PBEsol run on VTaC in P21/m finished: electron-phonon resistivity at 300 K = 26.4 μΩ cm
r2SCAN run on TiAl2Si in I4/mmm finished: electron-phonon resistivity at 300 K = 28.9 μΩ cm
PBEsol run on intermetallic YPt2Cu in P4/mmm, no. 123, on the lattice of YPt2Pd finished: electron-phonon resistivity at 300 K = 9.6 μΩ cm
PBEsol run on intermetallic WPt3Cu2 in P4/mmm, no. 123 finished: electron-phonon resistivity at 300 K = 11.6 μΩ cm
r2SCAN run on TaNb3 in Cmcm finished: electron-phonon resistivity at 300 K = 24.3 μΩ cm
PBEsol run on titanium niobium tin carbide TiNbSnC in P6_3mc, no. 186 finished: electron-phonon resistivity at 300 K = 23.2 μΩ cm
PBEsol run on zirconium vanadium carbide Zr4V2C3 in P31m, no. 157, on the lattice of Nb4V2C3 finished: electron-phonon resistivity at 300 K = 60.7 μΩ cm
r2SCAN run on cobalt nickel silicide CoNi2Si6 in P-3m1, no. 164 finished: electron-phonon resistivity at 300 K = 6.5 μΩ cm
PBEsol run on intermetallic ScZrCu2Ga2 in P-6m2, no. 187 finished: electron-phonon resistivity at 300 K = 71.5 μΩ cm
r2SCAN run on intermetallic NaPd2 in Fd-3m, no. 227 finished: electron-phonon resistivity at 300 K = 9.4 μΩ cm
PBEsol run on intermetallic Nb5MoSn2 in P-4m2, no. 115 (remark: doubtful) finished: electron-phonon resistivity at 300 K = 172.0 μΩ cm
PBEsol run on calcium titanium platinum germanide CaTiPt2Ge in I-4m2, no. 119 finished: electron-phonon resistivity at 300 K = 44.5 μΩ cm
PBEsol run on magnesium palladium phosphide MgPd5P in P4/mmm, no. 123 finished: electron-phonon resistivity at 300 K = 12.0 μΩ cm
r2SCAN run on Ta3W2Mo in P4/mmm finished: electron-phonon resistivity at 300 K = 7.0 μΩ cm
PBEsol run on Nb6RuAu in Pm-3 finished: electron-phonon resistivity at 300 K = 53.9 μΩ cm
r2SCAN run on BaPdAgCd in R3m, on the lattice of BaPdAgIn finished: electron-phonon resistivity at 300 K = 19.2 μΩ cm
r2SCAN run on intermetallic CoAuSn4 in P4/mmm, no. 123 finished: electron-phonon resistivity at 300 K = 18.6 μΩ cm
PBEsol run on titanium vanadium indium carbide TiVInC in P-3m1, no. 164 finished: electron-phonon resistivity at 300 K = 32.0 μΩ cm
PBEsol run on ZrNb2N3 in R32 finished: electron-phonon resistivity at 300 K = 31.6 μΩ cm
r2SCAN run on titanium molybdenum silicide TiMoSi in P-62m, no. 189 (remark: doubtful) finished: electron-phonon resistivity at 300 K = 149.0 μΩ cm
r2SCAN run on intermetallic ScTaMo4 in F-43m, no. 216 finished: electron-phonon resistivity at 300 K = 14.2 μΩ cm
r2SCAN run on intermetallic HfTi2Al4 in I4/mmm, no. 139 finished: electron-phonon resistivity at 300 K = 29.8 μΩ cm
r2SCAN run on δ-HfN, +2% biaxial strain in the (111) plane finished: electron-phonon resistivity at 300 K = 17.7 μΩ cm; vs expt.: unstrained HfN (cubic, Fm-3m): resistivity = 33 μΩ cm (298 K)
r2SCAN run on hcp Hf in P6_3/mmc, no. 194, -0.5% biaxial strain in the (10-10) plane finished: electron-phonon resistivity at 300 K = 27.0 μΩ cm; vs expt.: unstrained Hf (P63/mmc): resistivity = 29.4 μΩ cm (273 K)
r2SCAN run on Sc3Zr in Pmm2 finished: electron-phonon resistivity at 300 K = 85.3 μΩ cm
PBEsol run on CHf3N3Nb in P3m1, no. 156 finished: electron-phonon resistivity at 300 K = 38.8 μΩ cm
r2SCAN run on intermetallic NiAu3 in P6_3/mmc, no. 194 finished: electron-phonon resistivity at 300 K = 5.8 μΩ cm
r2SCAN run on intermetallic Mg6IrAg2 in P-3m1, no. 164, on the lattice of Mg6IrRh2 finished: electron-phonon resistivity at 300 K = 6.4 μΩ cm
PBEsol run on intermetallic LaAg3Ga in I4mm, no. 107 finished: electron-phonon resistivity at 300 K = 32.2 μΩ cm
r2SCAN run on D019 InTi3 in P6_3/mmc, no. 194 finished: electron-phonon resistivity at 300 K = 68.1 μΩ cm
PBEsol run on intermetallic Mg3RhAg2 in P4/mmm, no. 123 finished: electron-phonon resistivity at 300 K = 5.5 μΩ cm
PBEsol run on platinum palladium nickel silicide PtPdNi2Si2 in P4mm, no. 99, +1.6% uniaxial strain along [001] finished: electron-phonon resistivity at 300 K = 13.1 μΩ cm